At the level of a mean-field microkinetic model on r²SCAN+rVV10//rev-vdW-DF2 (worse than guessing on published processes), thermal ALD of Pt on Pt(111) from Pt(CH3)3Cp, then CH3CH2OH (doses: 10 Pa for 2 s then 100 Pa for 10 s, with 5 s purges) (remark: this model missed its lab check; the precursor already loosens a ligand as it lands; the model has no sink for the precursor's carbon, so any that stays limits growth; no growth of Pt, with solid C favoured; that may be false, as this functional puts deposition too far uphill) shows a net growth per cycle of platinum at a deposition temperature of 100 °C of 0.00 atoms/nm², a net growth per cycle of platinum at a deposition temperature of 200 °C of 0.00 atoms/nm², a net growth per cycle of platinum at a deposition temperature of 300 °C of 0.00 atoms/nm² and a net growth per cycle of platinum at a deposition temperature of 400 °C of 0.00 atoms/nm².